Simulation summary

Compound & Symmetry & System & Functional & Remark & Result \\
\hline
Mg$_7$SeTe$_6$ & R$\bar{3}$m & - & DFT-PBE & - & directional harmonic mean hole mass ⟨1/m$_h$*⟩⁻¹ 0.356 mₑ \\
indium aluminum phosphide (InAl$_5$P$_6$) & Pmm2 & - & optB88-vdW & - & directional harmonic mean hole mass ⟨1/m$_h$*⟩⁻¹ 0.463 mₑ \\
Pb2SSe & C2/m & - & mBJ & doubtful & directional harmonic mean hole mass ⟨1/m$_h$*⟩⁻¹ 0.176 mₑ \\
lithium vanadium oxide (Li$_3$VO$_4$) & Pmn2$_1$ & under 6 GPa & DFT-PBEsol & doubtful & directional harmonic mean hole mass ⟨1/m$_h$*⟩⁻¹ 3.091 mₑ \\
MgTiO3 & P4mm & - & r2SCAN+D3(BJ)-ATM & doubtful & directional harmonic mean hole mass ⟨1/m$_h$*⟩⁻¹ 1.381 mₑ \\
tin silicide (SnSi$_5$) & I$\bar{4}$m2 & - & DFT (LDA) & doubtful: the gap is so narrow that the bands may be inverted & directional harmonic mean hole mass ⟨1/m$_h$*⟩⁻¹ 0.193 mₑ \\
indium gallium oxide (InGaO$_3$) & P6$_3$/mmc & (0001) biaxial strain, ε = -1.6% & DFT-r2SCAN & - & directional harmonic mean hole mass ⟨1/m$_h$*⟩⁻¹ 1.774 mₑ; strain-induced change in total energy 6.391 meV atom⁻¹; direction-averaged in-plane stress σ$_{ip}$ (positive for tension) -5.753 GPa \\
Rb3Au3Sb2 & R-3m & - & RPBE & - & directional harmonic mean hole mass ⟨1/m$_h$*⟩⁻¹ 0.522 mₑ \\
lead hafnium tin oxide (Pb$_2$HfSnO$_6$) & P4/mmm & - & DFT-PBE & doubtful & directional harmonic mean hole mass ⟨1/m$_h$*⟩⁻¹ 1.671 mₑ \\
Mo$_2$Se$_3$Te & P3m1 & (0001) biaxial strain, ε = +0.75% & DFT (LDA) & - & directional harmonic mean hole mass ⟨1/m$_h$*⟩⁻¹ 1.085 mₑ; strain-induced change in total energy 1.393 meV atom⁻¹; direction-averaged in-plane stress σ$_{ip}$ (positive for tension) 1.586 GPa \\
strontium titanium zirconium oxide (Sr$_2$TiZrO$_6$) & P4/mmm & with the lattice vectors of Sr$_2$HfZrO$_6$ & PBE+U & doubtful & directional harmonic mean hole mass ⟨1/m$_h$*⟩⁻¹ 1.483 mₑ \\
copper cobalt aluminum selenide (CuCo$_4$AlSe$_8$) & F$\bar{4}$3m & ε_[111] = -0.5%, uniaxial & DFT-PBEsol & doubtful: the gap is so narrow that the bands may be inverted & directional harmonic mean hole mass ⟨1/m$_h$*⟩⁻¹ 2.579 mₑ \\
SnGe$_4$SeTe$_4$ & Cm & (010) biaxial strain, ε = +2% & DFT-PBE & - & directional harmonic mean hole mass ⟨1/m$_h$*⟩⁻¹ 0.240 mₑ \\
Ga3P2As & P3m1 & +1.6% biaxial strain in the (0001) plane, other dimensions held & DFT-PBEsol & - & directional harmonic mean hole mass ⟨1/m$_h$*⟩⁻¹ 0.147 mₑ; strain-induced change in total energy 6.175 meV atom⁻¹; direction-averaged in-plane stress σ$_{ip}$ (positive for tension) 2.988 GPa \\
AgH$_4$GaO$_4$ & P2/m & - & PBE+D3(BJ) & - & directional harmonic mean hole mass ⟨1/m$_h$*⟩⁻¹ 2.507 mₑ \\
Al$_2$PAs & Pmn2$_1$ & with the lattice vectors of Ga$_2$PAs & revPBE+D3(BJ) & - & directional harmonic mean hole mass ⟨1/m$_h$*⟩⁻¹ 0.356 mₑ \\